NaCa3RuO6 (R-3c), double counting: following, bands: pbesol, kelvin: 600
functional: PBEsol+DMFT at 600 K, paramagnetic
DMFT band gap in the paramagnetic phase: 1.2 eV
largest long-time local moment (z component, paramagnetic DMFT): 2.34 μB
highest DMFT-calculated instantaneous local moment along the quantization axis: 2.66 μB

HgBeS2 (I-42d)
functional: HSE06
total magnetic moment per atom: 0.0 μ_B/atom

Al₁₁In₆Mn₃O₃₆Sc₄ (#150)
functional: r2SCAN, by a search for non-collinear orders
M_tot (noncollinear): 0.00 μB per formula unit

AuF₆HfIn (#69)
functional: r2SCAN
mass per unit volume: 7.24 g/cm³
energy relative to competing phases: 149 meV per atom
energy of cohesion: 4.91 eV/atom
DOS at EF: 0.04 per eV per atom

AsCsK₂ (#225)
functional: diffusion Monte Carlo on cohesion (with LDA's fixed nodes)
DMC atomization energy per atom: 1.84 eV/atom

BaCu2O4 (Cmmm), (021) surface
functional: r2SCAN
IP: 5.3 eV

Na₂O₂₈Sr₂TcTi₉V₂ (#148)
functional: r2SCAN+U
shear modulus: 82 GPa
Young's modulus: 210 GPa

As₄Be₃Mn₂N₄Ni₈Si₃Th₄ (#139)
functional: r2SCAN
enthalpy of formation: -0.9 eV/atom

LiS₄Ti₂V (#164)
functional: r2SCAN
maximum on-site magnetic moment: 2.13 μB
magnetic polarization J: 0.00 T
magnitude of the spin polarization at the Fermi level: 0.00 %

GaO₁₂SbTi₄ (#43)
functional: r2SCANh
V/N: 10 Å3/atom

Al₂MgSe₄ (#6)
functional: r2SCAN+rVV10
total magnetic moment per atom: 0.0 μ_B/atom

B2 InPd
functional: derived from LDA and from the RPA on formation and cohesion (on r2SCAN's orbitals)
formation energy difference (RPA − DFT): -0.05 eV/atom

FeHMnO₃ (#15)
functional: r2SCAN+U+rVV10
enthalpy of formation: -1.6 eV/atom

W2B (I4/mcm)
functional: PBEsol
shear modulus: 165 GPa
Young's modulus: 428 GPa

Al₆CuFe₂Pd₃ (#71)
functional: r2SCAN
maximum on-site magnetic moment: 1.89 μB
magnetic polarization J: 0.00 T
magnitude of the spin polarization at the Fermi level: 0.00 %
energy change from FM to the most stable non-FM ordering: -30 meV per magnetic atom

CoCrSi₂ (#4)
functional: r2SCAN
mass per unit volume: 6.14 g/cm³
energy relative to competing phases: 91 meV per atom
energy of cohesion: 4.66 eV/atom
DOS at EF: 0.42 per eV per atom

C₄Cr₃Li₂O₁₈Sc₃ (#2)
functional: r2SCAN
enthalpy of formation: -2.4 eV/atom

Fe₃Li₄Na₉O₂₇Ti₅Zr₃ (#143)
functional: r2SCAN
mass per unit volume: 3.97 g/cm³
energy of cohesion: 5.52 eV/atom

TcMnOs6 (P-6m2)
functional: r2SCAN
mass per unit volume: 19.47 g/cm³
energy of cohesion: 7.29 eV/atom
DOS at EF: 0.59 per eV per atom

FeMgNiSe₄Sn (#59)
functional: r2SCAN+rVV10
mass per unit volume: 5.48 g/cm³
energy relative to competing phases: 94 meV per atom
energy of cohesion: 3.82 eV/atom
DOS at EF: 0.64 per eV per atom

C₃NbTi₂ (#62)
functional: r2SCAN
bulk elastic modulus: 281 GPa

CCuNbO₅ (#147)
functional: r2SCAN+rVV10
total magnetic moment per atom: 0.0 μ_B/atom

BaCr₅Fe₃ (#129)
functional: r2SCAN
remark: the magnetic order is undecided
total magnetic moment per atom: 0.4 μ_B/atom

CaFeSn3 (Pm-3n)
functional: r2SCAN
maximum on-site magnetic moment: 2.42 μB
magnetic polarization J: 0.00 T
magnitude of the spin polarization at the Fermi level: 0.00 %
energy change from FM to the most stable non-FM ordering: -39 meV per magnetic atom